Calculated properties

When Y5Se7 in C2/m is calculated with r2SCAN+rVV10, the smallest principal value of ħω_p is 0.93 eV, the plasma frequency anisotropy ωp,mid/ωp,max along the principal axes is 0.47, the solar absorptance of a flat surface is 76 %, the light transmittance τv of a layer of thickness 10 nm under daylight illumination is 85 %, the −Re(ε)/Im(ε) at a wavelength of 633 nm is 0.00 and the 633 nm reflectivity is 17 %.
When CuZn2InS4 in I-4 is calculated with r²SCAN, the theoretical density is 4.46 g/cm³, the energy relative to competing phases is 4 meV atom⁻¹ and the cohesive energy per atom is 3.44 eV/atom.
We ran r2SCAN+rVV10 on Zn3BeTe4 in P-43m and found that its E_f is -0.50 eV/atom.
We ran r²SCAN on the (021) surface of Nb3C in Pmmn and found that its work function is 3.95 eV.
When SrZr(BO3)2 in R-3 is calculated with r²SCAN, the theoretical density is 4.02 g/cm³, the energy relative to competing phases is -7 meV atom⁻¹ and the cohesive energy per atom is 6.84 eV/atom.
When InTe in I4/mcm is calculated with HSE06+D3, the net magnetization is 0.00 μB per atom.
We ran phonons alone in r2SCAN, at 300 K on Er3CSe2 in Immm and found that its r2SCAN electron mean free path at 300 K is 3.6 nm.
We ran Boltzmann equation in r2SCAN+U, with Ba's mass set to 24 on BaCr2(P2O7)2 in P-1 (temperature: 600, mass of: Ba, mass: 24.0) (remark: without scattering by spins) and found that its orientation-averaged phonon thermal conductivity at 600 K from the Boltzmann transport equation using r²SCAN+U and a modified mass for one element is 3.65 W m-1 K-1, its largest principal value of the r2SCAN+U BTE lattice thermal conductivity tensor at 600 K after mass substitution on one element is 3.92 W m-1 K-1, its r2SCAN+U BTE phonon thermal conductivity κph in the direction of poorest heat conduction at 600 K, with one element's atomic mass changed is 3.41 W m-1 K-1, its κL,max/κL,min at 600 K with the mass of one element modified (r²SCAN+U, BTE) is 1.15, its r2SCAN+U BTE mean phonon thermal conductivity κph at 600 K with no isotope disorder and the mass of one element substituted is 3.65 W m-1 K-1 and its κL along a at 600 K (r2SCAN+U BTE, one element's mass changed) is 3.83 W m-1 K-1.
When chalcopyrite MgSnAs2 (temperature: 300) is calculated with Boltzmann equation in the hybrid HSE06, the average lattice thermal conductivity at 300 K from the Boltzmann transport equation (HSE06) is 13.95 W m-1 K-1, the LTC in the most thermally resistive direction at 300 K from the phonon Boltzmann equation at the HSE06 level is 13.66 W m-1 K-1, the ratio of κL along the most conductive direction to that along the least conductive at 300 K (Boltzmann transport, HSE06) is 1.06, the average phonon linewidth as a percentage of frequency at 300 K from a BTE calculation at the HSE06 level is 0.70 % and the κC/(κP + κC) at 300 K (phonon BTE, HSE06) is 0.84 %.
We ran r²SCAN on Sc3Pd5 in Cmcm and found that its net magnetization is 0.00 μB per atom.
When Sc6SbSe5 in C2/m is calculated with r²SCAN, the modulus of rigidity (G) is 45 GPa and the tensile modulus is 114 GPa.
We ran r2SCAN+rVV10 on Mg4ZnS5 in R3m and found that its lattice thermal conductivity along the a axis at 300 K from the Boltzmann transport equation with r2SCAN is 20.36 W m-1 K-1, its lattice thermal conductivity along the b axis at 300 K (BTE, r2SCAN) is 20.36 W m-1 K-1, its lattice thermal conductivity along the c axis at 300 K (BTE, r2SCAN) is 10.66 W m-1 K-1, its phonon mean free path at 50% cumulative lattice thermal conductivity at 300 K (BTE, r2SCAN) is 56.1 nm, its average lattice thermal conductivity κL at 300 K without isotope scattering (Boltzmann transport equation, r2SCAN) is 17.90 W m-1 K-1 and its relative weight of four-phonon processes in the scattering of heat-conducting phonons at 300 K (r2SCAN Boltzmann transport) is 10.3 %.
We ran r²SCAN on Sr2BeSi2O7 in P-421m and found that its mean atomic volume is 12.5 Å^3/atom.
We ran r²SCAN on SrIr2Si2 in I4/mmm and found that its incompressibility is 116 GPa.
When CaCd2S3 in Imm2 is calculated with derived from AMSET without the carriers' screening of phonons (r2SCAN's bands fitted to HSE06's, with spin-orbit coupling), and from the phonons' Boltzmann equation (r2SCAN+rVV10), the peak p-type ZT at 600 K with the lattice thermal conductivity scaled from 300 K is 0.185.
We ran r2SCAN+rVV10 on BaLu2Te4 in Pnma and found that its E_f is -1.75 eV/atom.
When Na2TeO3 in P21/c (temperature: 300, mass of: Na, mass: 87.6) is calculated with Boltzmann equation in r2SCAN, with Na's mass set to 87.6, the directionally averaged κL at 300 K from the r2SCAN phonon BTE with one element's mass altered is 1.37 W m-1 K-1, the maximum directional κL at 300 K from the r2SCAN phonon Boltzmann transport equation with one element's mass modified is 1.43 W m-1 K-1, the lowest directional κL at 300 K (r2SCAN, phonon BTE, mass of one element altered) is 1.27 W m-1 K-1, the ratio of maximum to minimum directional lattice thermal conductivity at 300 K from the Boltzmann transport equation with r2SCAN and an altered atomic mass for one element is 1.12, the direction-averaged κL at 300 K without isotope scattering (r2SCAN phonon BTE, modified atomic mass for one element) is 1.37 W m-1 K-1 and the mean relative phonon linewidth at 300 K (BTE, r2SCAN, one element's mass changed) is 5.23 %.
We ran Boltzmann equation in r2SCAN on SrMn2As2 in I4/mmm and found that its fractional contribution of intermode tunnelling to κph at T = 300 K from the phonon Boltzmann equation in r2SCAN is 2.87 % and its average relative linewidth ⟨Γ/ω⟩ at 300 K from the r2SCAN phonon Boltzmann equation is 1.70 %.
When TbMg in Fd-3m is calculated with r2SCAN, with independent particles, the extinction coefficient k of the film at 193 nm is 1.72 and the refractive index n of the film at 193 nm is 0.61.
We ran r2SCAN+rVV10 on the (113) surface of MgNiIn4 in P4/mmm (nonmagnetic calculation) and found that its work function is 3.87 eV.
We ran r²SCAN on Ti10In3Sb3 in P-62m and found that its modulus of rigidity (G) is 48 GPa and its tensile modulus is 125 GPa.
When α-Mg2C3 is calculated with HSE, the E_f is 0.16 eV/atom. In the lab, it shows a formation enthalpy of 79.5 kJ/mol (298 K).
When LaAg8Al4 in I4/mmm is calculated with r²SCAN, the Fermi velocity (RMS average) is 6.28 10⁵ m/s, the a-axis plasma frequency is 4.38 eV, the plasma frequency for light polarized along b is 4.38 eV and the plasma frequency ωp along c is 4.80 eV.
When Hf2Hg in I4/mmm is calculated with r2SCAN+rVV10, the E_f is -0.20 eV/atom.